First-principles data

LaOBiS2, 2D sheet, +3% biaxial strain in its plane; r2SCAN+rVV10; calculated band-gap energy 1.22 eV
monoclinic MgCd2ZnTe4 (Pm), at 4.5 GPa; DFT (PBEsol); calculated band-gap energy 1.21 eV
SnMoS3Se (P3m1), at 1.5 GPa; B3LYP; calculated band-gap energy 0.00 eV
luzonite AlGa3As4 (P-43m); GW (G0W0@PBE); calculated band-gap energy 1.20 eV [measured: Ga0.75Al0.25As (alloy, F-43m): band gap = 1.81 eV (film, 300 K, direct, reflectivity)]